DFT results

Q: What does HISS give for near-interface In vacancy in Al2O3/In0.5Ga0.5As(110) (distance 2.6 Å into In0.5Ga0.5As from interface 2, (110) lower face of In0.5Ga0.5As meeting Al2O3, site coordinated by 4 As) (remark: one site in one model; a metastable level in HSE06; includes a wider rearrangement of the stack; the carrier is trapped on other atoms nearby; the defect moves or rebonds away from this site; not converged with the cell's size; a charge may be bound only by the small cell; an unsure charge correction; the same calculation in HSE06 missed its lab check)?
A: The ε(-2/-3) − E_VBM, In0.5Ga0.5As is 0.70 eV.